monoclinic HfO2, O monovacancy (VO), charge -2, spin 1, on the O site with 4 Hf at a mean 2.20 Å, about C1 symmetry, nucleus: Hf with 7 O at 2.06 to 2.24 Å, 3.42 Å from the atom with the most spin
functional: r²SCAN on HSE06 geometries
remark: hardly checked against measurements for such a metal; the ground state is unsure; the orbital term is left out, and may be large; the isotropic part lacks core polarization
¹⁷⁷Hf Fermi contact hyperfine interaction: 9.96 MHz
axial part (A∥ − A_iso)/2 of the ¹⁷⁷Hf hyperfine tensor: -0.42 MHz

GaN:Sc (58.3 cat%), layered hexagonal structure with the layers fixed flat, fully relaxed, single Sc28Ga20N48 SQS
functional: r²SCAN+rVV10
V/N_cation: 24.59 Å³
c-to-a ratio: 1.267

second transition state in the aqueous oxidation of the Si-H bond of SiH2(SiH3)-H (a cluster model of silicon) by HO2⁻, 3 further explicit waters, etchant at 1 mol/L, multistep oxidation; at this point: H-O forms, Si-H breaks, O-O breaks and H transfer
functional: ωB97M-V/SMD//B3LYP-D4
WBI(Si–H_leaving): 0.51
IAO charge on the central Si atom: 0.65 e
IAO charge on the leaving H: -0.18 e

SiO2 glass with six Si atoms per OH group (represented by Si36O75H6), one H2O molecule, most stable site in a single supercell, center 2.56 Å from the nearest unperturbed host atom, shortest guest–host distance d(O–H) = 1.72 Å
functional: r²SCAN+rVV10
remark: not checked against measurements; the glass is a bond-switching model
incorporation energy relative to the isolated gas species (negative if bound): -0.75 eV
zero-point energy (ZPE) contribution to the energy of solution: 0.11 eV

amorphous oxide with a metal composition of In:Ga:Zn = 1:3:2, Ga atom (bonded to 4 O; 2.16 Å from the defect) at an O vacancy (charge +2; the missing O was bonded to 1 In and 2 Ga; nearest metals Ga at 2.2 Å, In at 2.6 Å, Ga at 3.0 Å, Zn at 3.4 Å and In at 3.5 Å)
functional: LAK on r²SCAN geometries
remark: such values missed their lab check; a learned potential made the glass; includes a lasting rearrangement of the glass
⁷¹Ga quadrupole coupling constant (C_Q): 13.6 MHz

aqueous-phase acidic hydrolysis of the silicon–nitrogen bond by H3O⁺ in silicon nitride modeled as the Si(NH2)(OH)2-N(SiH3)2 cluster, associative attack at 1 molar etchant, with 3 more water molecules included explicitly
functional: ωB97M-V/C-PCM//B3LYP-D4
remark: this method missed its lab check; ωB97M-V's Si-N barriers are far below those from measured etch rates
overall free-energy barrier ΔG‡ (25 °C, largest climb from the reactants or any earlier minimum): 43.1 kJ/mol
log10 of the per-bond transition state theory rate in s⁻¹ at 25 °C in 1 M etchant: 5.2

gaseous C5Me5⁻, singlet, anion of: pentamethylcyclopentadienyl radical
functional: ωB97X-D3(BJ)
shortest C–H bond: 1.104 Å
maximum C–H bond length: 1.110 Å
minimum bond length d_min(C–C): 1.419 Å
C-C bond length (max.): 1.509 Å

gas-phase reaction TeEtCl → TeCl + Et
functional: a collision-limit estimate on CCSD(T)//PBE0-D3(BJ)
remark: not checked against measurements; spin-orbit coupling is treated only roughly
upper bound on log10(k∞/s⁻¹) at 200 °C: -5.7
upper bound on log10(k∞/s⁻¹) at 300 °C: -1.5
upper bound on log10(k∞/s⁻¹) at 400 °C: 1.4

monoclinic ZrHfO4 (space group Pc), Ga dopant on a Hf site (GaHf), polar orthorhombic phase, Hf and Zr in alternate (001) planes, charge +1, spin 1, about C1 symmetry, nucleus: O with 1 Hf at 2.02 Å, 1 Zr at 2.12 Å and 1 O at 2.26 Å, 2.86 Å from the atom with the most spin
functional: r²SCAN on HSE06 geometries
remark: a lower, rearranged state exists; in a test radical the isotropic part was over 25% off the all-electron value
isotropic hyperfine parameter a for ¹⁷O: -36.6 MHz
b(¹⁷O) in A∥ = a + 2b: -44.1 MHz

polar orthorhombic (Pca21) HfO2 with Ce on 37.5% of the cation sites, cell relaxed to zero stress, single Hf20Ce12O64 SQS, lowest-energy polarization inversion path found with no imposed uniformity, 32 f.u.
functional: HSE06 on r²SCAN+rVV10 geometries
remark: the polar phase is strongly distorted
computed bandgap (at the transition state): 3.73 eV

SiI4 on an otherwise clean Co(0001) surface, coverage 1.19 per nm², reacted: split into Si (on Co) and 4 × I (on Co), 4 I-Si bonds opened
functional: rev-vdW-DF2
remark: the same calculation in r2SCAN+rVV10 missed its lab check
adsorption energy of the reacted state relative to the gas-phase molecule (negative if exothermic): -5.84 eV

gas-phase conversion of MoOCl4 to MoO(NH2NH)Cl3 via protonolysis by N2H4 with release of HCl
functional: transition-state theory with Eckart tunneling on ωB97M-V//ωB97X-D3(BJ)
remark: this method missed its lab check on rates; overstated, as the saddle lies below the reactants
log10 k at 100 °C (high-pressure limit, k in cm³ molecule⁻¹ s⁻¹): -10.0
log10 k at 200 °C (high-pressure limit, k in cm³ molecule⁻¹ s⁻¹): -10.9
log10 k at 300 °C (high-pressure limit, k in cm³ molecule⁻¹ s⁻¹): -11.5
log10 k at 400 °C (high-pressure limit, k in cm³ molecule⁻¹ s⁻¹): -12.0

clean Cu(111), reaction Ta(NMe2)5 → C10H29N5Ta* + H* (by C-H scission; Ta(NMe2)5 = pentakis(dimethylamido)tantalum) at a full inhibitor layer of acetylacetone (enol) (bound by Hacac → C5H7O2* + ½ H2; 2.7 per nm²), 1.48 nm² periodic slab, gas held at 10 Pa
functional: transition-state theory on optB88-vdW//r²SCAN+rVV10
remark: not checked against measurements; a product has no bond to the surface, and might desorb; an unconfirmed saddle; the inhibitors move aside, over an unknown barrier; with estimated vibrations
log10(k_−1/s⁻¹) for the reverse step at 250 °C: 6.3

the gas-phase dissociative ionization e⁻ + SiMe3(CH2tBu) → SiMe3 + CH2tBu⁺ (rearranged) + 2 e⁻
functional: B2GP-PLYP-D3(BJ)//ωB97X-D3(BJ)
remark: not checked against measurements
thermochemical onset at 0 K: 10.15 eV

free pair of neutral oxygen and tellurium atoms, lowest-energy spin-unrestricted solution found
functional: scalar-relativistic r²SCAN
N_α − N_β at R = 1.1 Å: 2
N_α − N_β at R = 1.2 Å: 2
N_α − N_β at R = 1.3 Å: 2
N_α − N_β at R = 1.4 Å: 2
N_α − N_β at R = 1.5 Å: 2
N_α − N_β at R = 1.6 Å: 2

the gas-phase ion-pair formation e⁻ + MoO2HCl → MoO2Cl⁺ + H⁻ + e⁻
functional: r²SCAN-D4//ωB97X-D3(BJ)
remark: not checked against measurements
thermochemical onset at 0 K: 11.51 eV

cubic PbAgLi2 (space group F-43m), cell and coordinates from the r²SCAN meta-GGA
functional: PBEsol + Boltzmann transport with a constant mean free path
remark: the same calculation in r2SCAN missed its lab check
apparent carrier concentration from the magnitude of the mean Hall coefficient at 295 K: 2.67 ×10²² cm⁻³
μ_Hall/ℓ (T = 295 K, MFP ℓ in nm): 1.81 cm²/(V s)

clean Mo(110), full inhibitor layer of C6H6 (bound by C6H6 → C6H5* + ½ H2), 1.54 nm² supercell, coverage of 2.6 molecules/nm²
functional: rev-vdW-DF2//r²SCAN+rVV10
remark: r2SCAN+rVV10 missed its lab check on layers' densities and losses
mean ΔE_r per molecule: -1.63 eV
re-adsorption reaction energy of the least strongly bound molecule: -1.44 eV

Si(100)-(2×1), with one Cl on each dimer atom, C atom (in C3H6O2; bonded to 2 O and C, and to Si of the surface) of reacted EtCOOH (inserted into a surface Si-Si bond), coverage 0.85 per nm²
functional: r²SCAN ΔSCF on r²SCAN+rVV10 geometries
remark: not checked against measurements; other products may be lower
core-level C 1s binding-energy shift (relative to C bonded to 2 O and C in gaseous EtCOOH): -2.55 eV
initial-state part of the C 1s shift (relative to C bonded to 2 O and C in gaseous EtCOOH): 0.45 eV
final-state (screening) part of the C 1s shift (relative to C bonded to 2 O and C in gaseous EtCOOH): -3.00 eV

H atom transfer from adsorbed CH2 to the Si-terminated (112) surface of tetragonal MoSi2, leaving CH*
functional: harmonic transition-state theory on optB88-vdW//rev-vdW-DF2
remark: the same calculation in rev-vdW-DF2 missed its lab check on barriers; the surface itself rearranges
log₁₀(k_−1/s⁻¹), reverse step, per site with θ = 1 for each reacting adsorbate, T = 300 °C: 3.6

a single W adatom on bare RuAl(110)
functional: RPBE
remark: the same calculation in r2SCAN+rVV10 missed its lab check on barriers
hopping barrier along the easiest diffusion direction: 1.576 eV

AlN (wurtzite), Mg content 12.5% and Mo content 4.17% of cation sites, fully relaxed, single Al40Mg6Mo2N48 SQS
functional: PBEsol
remark: not checked against measurements
cell parameter a: 3.166 Å
c-axis lattice constant: 4.998 Å

the reaction CHCHCHCCCHO* + O* → CCHCHCCCHO* + OH* on Rh(211)
functional: harmonic transition-state theory on RPBE//rev-vdW-DF2
common logarithm of the rate constant of the forward reaction in s⁻¹ per site, at 200 °C and unit coverages: -1.7
common logarithm of the rate constant of the forward reaction in s⁻¹ per site, at 300 °C and unit coverages: 0.8
common logarithm of the rate constant of the forward reaction in s⁻¹ per site, at 400 °C and unit coverages: 2.6
log₁₀(k_−1/s⁻¹), reverse step, per site with θ = 1 for each reacting adsorbate, T = 300 °C: -3.7

amorphous In-Ga-Zn oxide (In:Ga:Zn = 2:1:1), Ga atom (bonded to 4 O; to 5 O without the defect; 2.47 Å from the defect) at interstitial H (charge +1; as a hydroxyl; nearest metals Zn at 2.4 Å, Ga at 2.5 Å, In at 2.7 Å, Zn at 2.8 Å and Ga at 3.1 Å)
functional: HSE06 on r²SCAN geometries
remark: such values missed their lab check; a learned potential made the glass; the sign means little, as η is near 1
⁷¹Ga quadrupole coupling constant (C_Q): 18.7 MHz

Mo3Si-on-Mo3Si(110) thermal ALD (Si-terminated starting surface, MoI4 pulse then SiH3N(CH3)2 pulse), doses: 10 Pa for 2 s then 100 Pa for 10 s, with 5 s purges
functional: a mean-field microkinetic model on optB88-vdW//rev-vdW-DF2 (worse than guessing on published processes)
remark: this model missed its lab check; growth from the precursor alone may be false; some by-products' volatility is assumed; saturation is unsure, as dense layers rebuild the surface; self-limited growth, off the film's composition, with solid C favoured; the amount may depend on the film's assumed reach
net Mo atom uptake per ALD cycle at 200 °C: 16 atoms/nm²
net Si atom uptake per ALD cycle at 200 °C: 33 atoms/nm²

initially bare amorphous Al2O3 slab with 0.9 O/nm² removed and 2 Cl added in place of each, surface unit cell of 1.11 nm²
functional: r²SCAN+rVV10
remark: a rebuilt layer, which a real surface needn't reach; one patch of a glass that a learned potential made
HOMO level of the slab's upper half relative to vacuum: -7.89 eV
CBM of the slab's upper half vs. vacuum: -3.45 eV

amorphous oxide with a metal composition of In:Ga:Zn = 1:3:6, O atom (neighbours Zn at 1.93 Å (which has 4 O), Zn at 1.96 Å (4 O), Zn at 2.03 Å (5 O), In at 2.21 Å (5 O)), melt-quench model no. 3, without defects, 1 eV smearing, energy calibration from the experimental ZnO peak position
functional: r²SCAN with half a core hole
remark: such values missed their lab check; a learned potential made the glass
photon energy at which the O K-edge absorption cross section first reaches 0.25 Mb: 531.90 eV
O K-edge XAS intensity-weighted average energy (IWAE, 528–548 eV): 539.00 eV
photon energy of the 1st of 3 absorption maxima at the oxygen K edge: 536.5 eV
O K-edge absorption peak energy (2nd of 3 peaks): 538.7 eV
energy of the 3rd of 3 absorption maxima at the oxygen K edge: 542.6 eV

amorphous-phase In2O3, O atom (bonded to 4 In at 2.10 to 2.21 Å) (the lower in coupling of 2 such), pristine structure from quench run 4
functional: HSE06 on r²SCAN geometries
remark: such values missed their lab check; a learned potential made the glass
nuclear quadrupole coupling constant C_Q of ¹⁷O: -2.03 MHz

monoclinic ZnGaInO4 (space group P2/m), interstitial N (N_i), cation-ordered structure, total magnetic moment 0 μB for q = +5 and 1 μB for q = +4
functional: HSE06
remark: one charge is never the lowest (negative U); an unsure charge correction
configuration-coordinate difference ΔQ between the q = +5 and q = +4 equilibrium geometries: 3.95 amu^½ Å
max. atomic displacement, +5/+4: 0.23 Å

the aqueous cleavage of the Si-Br bond of Si(SiH3)3-Br (a cluster model of silicon after a halogen's etch) by HF2⁻, 3 further explicit waters, etchant at 1 mol/L, associative path
functional: PBE0-D3(BJ)/SMD//B3LYP-D4
remark: this method missed its lab check; no saddle was found, so a constrained structure stands in for it
Gibbs energy of activation Δ‡G for TS1 measured from the isolated reactants (formation of the Si-F bond, 25 °C): 33.6 kJ/mol
Gibbs free energy of TS2 (Si–Br bond cleavage) relative to the separated reactants at 25 °C: 42.7 kJ/mol

α-quartz SiO2 (space group P3221), C on Si's site next to F on O's site, charge 0, spin 1/2, about C1 symmetry
functional: DD-PBE0 on HSE06 geometries
net spin magnetization summed over all C sites: 0.69 electrons
net spin magnetization summed over all F sites: 0.00 electrons
net spin magnetization summed over all O sites: 0.29 electrons
net spin magnetization summed over all Si sites: 0.02 electrons

the aqueous cleavage of the Si-O bond of Si(CH(CH3)2)(OH)2-OSiH3 (a cluster model of a low-k film or a silane's monolayer) by water (helped by H3PO4), 3 further explicit waters, etchant at 1 mol/L, associative path
functional: r²SCAN-D4/SMD//B3LYP-D4
remark: this method missed its lab check
ΔG_RC relative to isolated reactants (T = 25 °C): 6.3 kJ/mol
free energy of TS1 (Si–O formation with H transfer) relative to the isolated reactants at 25 °C: 91.4 kJ/mol
free energy ΔG of the reaction intermediate referenced to infinitely separated reactants (adduct, 25 °C): 92.4 kJ/mol
relative Gibbs energy of the post-reaction complex (25 °C, separated reactants as zero): 33.5 kJ/mol